First-principles data

We ran DFT-r2SCAN on TiVCr in #38 and found that its average net Bader charge per Ti atom is 1.16 e, its average net Bader charge per V atom is -0.28 e and its average net Bader charge per Cr atom is -0.88 e. When NaAgHfCl6 in P-31c is calculated with r²SCAN+rVV10, the V/N is 25.1 Å³/atom. We ran DFT-r2SCAN on Sc2Rh5AgB2 in P4/mbm and found that its ρ × λ (worst axis) is 40.1 ×10⁻¹⁶ Ω m². We ran r²SCAN shifted to the HSE06 gap on AcAuSbH in P3m1 and found that its n(E ⊥ c) at 589 nm is 4.49 and its refractive index at 589 nm for light polarized along c is 4.18. When C13H18N4O3S in P-1 is calculated with r²SCAN with spin–orbit coupling, the spin splitting ΔEVB is 0.00 meV, the valence-band linear Rashba/Dresselhaus spin-splitting coefficient is 0.00 eV Å, the spin splitting of the conduction band is 0.00 meV and the conduction-band spin-splitting constant α is 0.00 eV Å. We ran DFT-r2SCAN on Li2YbNb2O7 in #44 and found that its Yb 5d orbital occupancy per atom is 0.8, its centre of gravity of the occupied Yb 5d states with respect to the Fermi energy is -5.74 eV, its Yb 4f orbital occupancy per atom is 13.6, its centre of gravity of the occupied Yb 4f states with respect to the Fermi energy is -0.64 eV, its Nb 4d orbital occupancy per atom is 2.6 and its centre of gravity of the occupied Nb 4d states with respect to the Fermi energy is -6.71 eV. When Ba2Sn3Bi4 in #2 is calculated with r²SCAN+rVV10, the average QTAIM atomic volume of Ba is 30.0 Å³, the average QTAIM atomic volume of Sn is 35.0 Å³ and the average QTAIM atomic volume of Bi is 38.3 Å³. We ran r²SCAN+rVV10 on PdVSe5 in Cmcm and found that its bare intraband plasma frequency ħω_p is 3.69 eV, its smallest eigenvalue of the unscreened plasma frequency tensor is 0.58 eV, its position of the lowest plasmon resonance is 6.45 eV, its solar absorptance αs (opaque) is 48 %, its visible transmittance T_vis at a film thickness of 10 nm is 33 % and its width of the hyperbolic frequency range is 0.79 eV. We ran r²SCAN+rVV10 on Ca2GaBiSb in #59 and found that its Ga 4s orbital occupancy per atom is 1.3, its centre of gravity of the occupied Ga 4s states with respect to the Fermi energy is -6.80 eV, its Ga 4p orbital occupancy per atom is 2.6, its Bi 6s orbital occupancy per atom is 1.8, its centre of gravity of the occupied Bi 6s states with respect to the Fermi energy is -11.28 eV and its Bi 6p orbital occupancy per atom is 3.8. We ran DFT-r2SCAN on TiVSi2As2 in #99 and found that its principal EFG component Vzz at the Ti site is -1.01 ×10²¹ V/m², its electric field gradient asymmetry η at the titanium nucleus is 0.00, its absolute value of eQV_zz/h at the titanium nucleus is 6.01 MHz, its highest-frequency Ti NQR line is 1.29 MHz, its principal EFG component Vzz at the V site is -3.62 ×10²¹ V/m² and its electric field gradient asymmetry η at the vanadium nucleus is 0.00. When Na2CeTiCl8 in #10 is calculated with r²SCAN+U+rVV10, the average electron effective mass is 17.00 m0. We ran DFT-r2SCAN on Ba3PtO5 in #127 and found that its average QTAIM atomic volume of Ba is 23.2 Å³, its average QTAIM atomic volume of Pt is 18.9 Å³ and its average QTAIM atomic volume of O is 14.5 Å³.